Calculated properties

Formula; System; Method; Remark; Result
bare RuAl(110); ordered monolayer of the carboxylic acid C12H25NO2 (R-COOH → RCOO* + ½ H2, R = 11-aminoundecyl), 5.32 molecules per nm², 2 per cell; rev-vdW-DF2; r2SCAN+rVV10's magnetism here may be an artefact; "number of gauche bonds in the tails 0 per cell; mean number of bonds to the surface 2 per molecule; mean bond length from the molecule's O to the surface's Al 1.89 Å; mean bond length from the molecule's O to the surface's Ru 2.15 Å"
adsorbate-free GaN(10-10); ordered monolayer of the phosphonic acid C11H23O3P (R-PO(OH)2 → RPO3H* + H*, R = undec-10-enyl, H* on a surface anion), molecular coverage 2.43 nm⁻², 2 per periodic cell; rev-vdW-DF2; protons moved, so the layer isn't quite the equation's product; "number of gauche bonds in the tails 1 per cell; mean number of bonds to the surface 2 per molecule; mean bond length from the molecule's O to the surface's Ga 1.86 Å"
bare Ta(110); ordered monolayer of the thiol C18H38S (R-SH → RS* + ½ H2, R = octadecyl), 5.21 molecules per nm², 2 per cell; rev-vdW-DF2; -; "number of gauche bonds in the tails 0 per cell; mean number of bonds to the surface 3.5 per molecule; mean bond length from the molecule's S to the surface's Ta 2.52 Å"
bare Co(0001) surface; ordered monolayer of the carboxylic acid C12H25NO2 (R-COOH → RCOO* + ½ H2, R = 11-aminoundecyl), molecular coverage 4.76 nm⁻², 1 per periodic cell; rev-vdW-DF2; -; "number of gauche bonds in the tails 0 per cell; mean number of bonds to the surface 2 per molecule; mean bond length from the molecule's O to the surface's Co 1.98 Å"
bare Ti(0001) surface; ordered monolayer of the phosphonic acid C8H19O3P (R-PO(OH)2 → RPO3H* + ½ H2, R = octyl), molecular coverage 4.49 nm⁻², 1 per periodic cell; rev-vdW-DF2; "r2SCAN+rVV10's magnetism here may be an artefact; without spin, though the layer may be magnetic"; "number of gauche bonds in the tails 0 per cell; mean number of bonds to the surface 4 per molecule; mean bond length from the molecule's O to the surface's Ti 2.18 Å"
bare Nb(110) surface; ordered monolayer of the amine C4H11N (R-NH2 → RNH2*, R = butyl), molecular coverage 5.21 nm⁻², 2 per periodic cell; rev-vdW-DF2; -; "number of gauche bonds in the tails 0 per cell; mean number of bonds to the surface 1 per molecule; mean bond length from the molecule's N to the surface's Nb 2.40 Å"
adsorbate-free NiAl(110); ordered monolayer of the carboxylic acid C13H26O2 (R-COOH → RCOO* + ½ H2, R = dodecyl), molecular coverage 3.46 nm⁻², 2 per periodic cell; rev-vdW-DF2; -; "number of gauche bonds in the tails 0 per cell; mean number of bonds to the surface 2 per molecule; mean bond length from the molecule's O to the surface's Al 1.90 Å"
bare tetragonal SrTiO3(001), TiO2-ended; ordered monolayer of the amine C4H11N (R-NH2 → RNH2*, R = butyl), 3.3 molecules per nm², 1 per cell; rev-vdW-DF2; -; "number of gauche bonds in the tails 0 per cell; mean number of bonds to the surface 1 per molecule; bond length from the molecule's N to the surface's Ti 2.23 Å"